First-principles data

Task: estimate the Boltzmann equation in the hybrid HSE06 result for Gd2HfO5 in Cmcm (remark: without scattering by spins).
Answer: κL,max/κL,min at 300 K (HSE06, BTE) 1.65, smallest eigenvalue of κ_lat (HSE06, phonon BTE, T = 300 K) 7.15 W m-1 K-1 and directionally averaged HSE06 κL at 300 K 9.7 W m-1 K-1